Simulation summary

| Formula | System | Method | Remark | Result |
|---|---|---|---|---|
| Si(111), with one H on each top Si atom | etch step (*Si)GeH3 + H(g) → *Si• + GeH4(g) (H• breaking the last Ge-Si back bond, from the Ge side), 1.15 nm² cell | HSE06-D3(BJ)//r2SCAN+rVV10 with a CCSD(T) cluster correction | not checked against measurements | adsorption energy before reaction (negative if bound) 0.05 eV; reaction energy (from the separated reactants to the separated products) -0.78 eV; reaction energy (from the separated reactants to the adsorbed products, before desorption) -1.00 eV; desorption energy of the gaseous product 0.22 eV |
| bare α-quartz SiO2(0001), closed by siloxane bridges | etch step (*O)4Si + HF(g) → (*O)3SiF + *OH (HF breaking the Si-O back bond), 1.44 nm^2 surface supercell | ωB97M-V//r2SCAN+rVV10 with a CCSD(T) cluster correction | not checked against measurements | adsorption energy before reaction (negative if bound) -0.22 eV; reaction energy (from the separated reactants to the product) 1.17 eV |